Computed values

- hydroxylated monoclinic HfO2(001), with 7.6 bridging OH per nm², then modified (OH replaced by Br: 3.8 per nm²), recoil ejection of HfBr from the surface, kick along the outward normal to the group HfBr as a whole with ligands that it shared with its neighbours, which has 5 Hf-O and 1 Br-Hf bonds to the surface and whose Hf lies 2.60 Å below the highest atom, 1.06 nm² cell at 0 K, one trajectory after a recoil of 11.91 eV: r²SCAN molecular dynamics (remark: may be off, as the trajectory didn't conserve energy well) potential energy change ΔV at 17.8 fs along the trajectory 1.61 eV, potential energy change ΔV at 37.3 fs along the trajectory 3.90 eV, potential energy change ΔV at 61.3 fs along the trajectory 5.89 eV, potential energy change ΔV at 91.3 fs along the trajectory 7.62 eV, potential energy change ΔV at 130.3 fs along the trajectory 8.58 eV, potential energy change ΔV at 187.3 fs along the trajectory 8.31 eV
- H/Si(111) at 1 ML on top Si sites with 5.2 H atoms per nm² swapped for Br, one impact of a neutral 25 eV Ar atom, incident along the normal, on a line that passes 0.73 Å from Br 2.2 Å above the top and 0.72 Å from Si at the top, slab at 0 K, depths below the host's highest atom, negative above it: r²SCAN molecular dynamics (remark: one trajectory, not a mean) potential energy change ΔV at 139.9 fs along the trajectory 14.19 eV, potential energy change ΔV at 474.3 fs along the trajectory 9.05 eV